{"compound": "freestanding (001)-oriented tetragonal Hf₀.₅Zr₀.₅O₂ (P42/nmc) thin film with a thickness of 6 cation layers", "system": "Miller indices referred to a 3.6 × 3.6 × 5.2 Å cell, alternating Hf and Zr planes, 2 HCl adsorbed per 26 Å² cell on each surface", "method": "r²SCAN+rVV10", "remark": "not checked against measurements", "mean bond length in cation layer 1 (counted from the surface, mean of both faces) [Å]": 2.172, "mean bond length in cation layer 2 (counted from the surface, mean of both faces) [Å]": 2.147, "mean bond length in cation layer 3 (counted from the surface, mean of both faces) [Å]": 2.149}
{"compound": "free-standing ZrO₂ slab (parent phase: monoclinic P21/c, orientation: (110), cation layers: 5)", "system": "before adsorption", "method": "r²SCAN+rVV10", "remark": "not checked against measurements", "mean bond length in cation layer 1 (counted from the face with the higher vacuum level) [Å]": 2.051, "mean bond length in cation layer 2 (counted from the face with the higher vacuum level) [Å]": 2.155, "mean bond length in cation layer 3 (counted from the face with the higher vacuum level) [Å]": 2.137, "mean bond length in cation layer 4 (counted from the face with the higher vacuum level) [Å]": 2.139, "mean bond length in cation layer 5 (counted from the face with the higher vacuum level) [Å]": 2.079}
{"compound": "a free-standing (101) film of 12 cation layers cut from non-polar orthorhombic (Pbcn) HfO2", "system": "indexed on a 4.9 × 5.7 × 5.2 Å cell, bare", "method": "r²SCAN+rVV10", "remark": "not checked against measurements", "mean bond length in cation layer 1 (counted from the surface, mean of both faces) [Å]": 2.075, "mean bond length in cation layer 2 (counted from the surface, mean of both faces) [Å]": 2.094, "mean bond length in cation layer 3 (counted from the surface, mean of both faces) [Å]": 2.072, "mean bond length in cation layer 4 (counted from the surface, mean of both faces) [Å]": 2.080, "mean bond length in cation layer 5 (counted from the surface, mean of both faces) [Å]": 2.080, "mean bond length in cation layer 6 (counted from the surface, mean of both faces) [Å]": 2.081}